Simulation summary

Within r²SCAN, the F_O defect in a-Ga-Zn-O (Ga/Zn = 1/1) (charge -1, as a fluoride ion, with two electrons trapped near it, with F bonded to Zn at 2.03 Å, Zn at 2.09 Å, Ga at 2.13 Å) (remark: a learned potential made the glass) is found to have a highest harmonic wavenumber of the defect's atoms, with the host held of 368 cm-1 and a Bader charge of that F of -0.80 e.